Simulation summary

When a surface N atom (bonded to 3 Al, and to Ti of the adsorbate; 0.1 Å above the adsorbate-free surface's top heavy atom) beside the adsorbed product of the step TiCl4 → TiCl3* + Cl* on bare AlN(10-10) (coverage 1.08 per nm²) is calculated with HSE06 ΔSCF on r²SCAN+rVV10 geometries (remark: its lab check passed, but had no case like this; the product may have lower forms), the core-level N 1s binding energy (from the vacuum level of the adsorbate-free surface, calibrated to one measured line) is 401.51 eV and the core-level N 1s binding-energy shift (relative to the substrate's own line) is 0.39 eV.
We ran r²SCAN ΔSCF on r²SCAN+rVV10 geometries on an N atom (bonded to C and W) of intact adsorbed W(NtBu)2(NMe2)2 on bare β-Si<sub>3</sub>N<sub>4</sub> (0001) surface (coverage 0.67 per nm²) (remark: its lab check passed, but had no case like this; the surface is metastable, as it has a lower form; partly dissociated, with a bond stretched by over 18%; less sure, as electrons probably drifted into a level that the hole pulls down) and found that its core-level N 1s binding energy (from the vacuum level of the adsorbate-free surface, calibrated to one measured line) is 403.28 eV, its core-level N 1s binding-energy shift (relative to the substrate's own line) is 0.64 eV and its final-state (screening) part of the N 1s shift (relative to the substrate's own line) is -1.04 eV.
We ran PBEsol ΔSCF on r²SCAN+rVV10 geometries on an N atom (bonded to 2 C and Si, and to Al of the surface) of intact adsorbed SiH2(NEt2)2 on amorphous Al2O3 with 7.2 OH per nm² (coverage 0.45 per nm²) (remark: its lab check passed, but had no case like this; one small patch, and a learned potential made the glass; the surface is metastable, as it has a lower form) and found that its core-level N 1s binding energy (from the vacuum level of the adsorbate-free surface, calibrated to one measured line) is 404.51 eV.
When an N atom (in a molecule with no bond to the surface; bonded to H and 2 C) of intact adsorbed pyrrole on amorphous HfO<sub>2</sub> surface at a coverage of 6.7 OH per nm² (coverage 0.84 per nm²) is calculated with HSE06 ΔSCF on r²SCAN+rVV10 geometries (remark: its lab check passed, but had no case like this; one small patch, and a learned potential made the glass), the core-level N 1s binding energy (from the vacuum level of the adsorbate-free surface, calibrated to one measured line) is 405.28 eV.